At the r2SCAN+rVV10 level, a rearranged form of bare C54-TiSi2(001), after adsorbing 5.1 S per nm² (1.57 nm² cell) (remark: a rebuilt layer, which a real surface needn't reach; from a provisional projection) shows a mean ICOHP of S–Ti pairs for added S bonded to 2 Si and 2 Ti of -1.12 eV, a mean sulfur–titanium bond order ICOBI for newly added sulfur bonded to 2 silicon and 2 titanium of 0.26, a mean Si–S ICOHP for added S bonded to 2 Si and 2 Ti of -4.86 eV and a mean Si–S bond order ICOBI for added S bonded to 2 Si and 2 Ti of 0.67.
According to r2SCAN+rVV10, initially bare rutile TiO2(110), after replacing 2.6 O per nm² by S (1.15 nm² supercell) (remark: from a provisional projection; sensitive to the slab's thickness) has a mean ICOHP for S-Ti pairs where the added S binds to 3 Ti of -3.09 eV and a mean sulfur–titanium bond order (ICOBI) for added sulfur bound to 3 Ti of 0.66.